Calculated properties

| Formula | Space group | System | Functional | Remark | Result |
|---|---|---|---|---|---|
| yttrium cobalt boride YCo2B2 | I4/mmm | single-crystalline, (001) top surface, I ∥ [100], specularity parameter p = 0 at all surfaces | r2SCAN + a Boltzmann size-effect model | not checked against measurements; its bulk resistivity comes from a calculation that missed its lab check | thin-film resistivity at 295 K (5 nm thick) 36.3 μΩ cm; thin-film resistivity at 295 K (10 nm thick) 26.0 μΩ cm; thin-film resistivity at 295 K (20 nm thick) 20.1 μΩ cm |
| MoO2(NH2)Br* dissociation to MoO2(NH)Br* and H* on the Mo/N termination of β-Mo2N(001) | - | - | RPBE//rev-vdW-DF2 | - | activation barrier from the adsorbed reactant 1.58 eV |
| pristine Ru(0001) | - | reaction RuCp2 → C10H9Ru* + H* (by C-H scission; RuCp2 = bis(cyclopentadienyl)ruthenium) at a full inhibitor layer of 3-hexyne (bound by hexyne → C6H9* + ½ H2; 3.2 per nm²), A = 1.57 nm², P = 10 Pa | transition-state theory on optB88-vdW//r2SCAN+rVV10 | not checked against measurements; a higher saddle may lie on the way; assumes that the H is carried off; the inhibitors move aside, over an unknown barrier; with estimated vibrations | log10 of the net rate per site in s⁻¹, ignoring competing reactions (150 °C) -26.4; log10 of the net rate per site in s⁻¹, ignoring competing reactions (250 °C) -21.4; log10 of the net rate per site in s⁻¹, ignoring competing reactions (350 °C) -18.0 |
| t-phase Hf0.5Zr0.5O2 (P42/nmc) with 3.12% Mn (cation-site basis) and 1.56% compensating O vacancies (O-site basis) | - | fully relaxed, single Zr16Hf15MnO63 SQS | HSE | not checked against measurements | mean optical permittivity 4.57 |